substitutional Ge on the Ti site 4.2 Å below the Si-terminated C49-TiSi2(021) surface, axes a < c < b by r2SCAN+rVV10 on rescaled rev-vdW-DF2 geometries (remark: the same calculation in rev-vdW-DF2 missed its lab check on pure metals; the real surface would probably be partly covered by its own adatoms) => E_f(Ge_Ti) with respect to solid Ge and Ti 5.24 eV